r2SCAN gives rhombohedral PSc2Te (space group R-3m, rhombohedral) a density of 4.71 g/cm³, an energy above competing phases of 36 meV/atom, a cohesive energy of 5.01 eV/atom and a states at Fermi level of 0.45 per eV per atom. r2SCANh gives monoclinic Al15BiSe8Si8 (space group C2, monoclinic) a volume of 24 Å³ per atom.